Computed values

Task: estimate the LAK on r2SCAN geometries result for an H atom (neighbours Ga at 1.64 Å (which has 3 O), In at 1.92 Å (5 O); nearest O at 2.66 and 2.77 Å) at an O vacancy holding one H (charge +1; as H on metal; the missing O was bonded to 2 In and 1 Ga; nearest metals Ga at 1.6 Å, In at 2.1 Å, In at 2.9 Å, In at 3.1 Å and Ga at 3.2 Å) in a-InGaZnO (In:Ga:Zn = 4:2:3) (remark: such values missed their lab check, which had only other elements; a learned potential made the glass).
Answer: NQCC C_Q for ²H 0.079 MHz and asymmetry parameter of the nuclear quadrupole interaction 0.21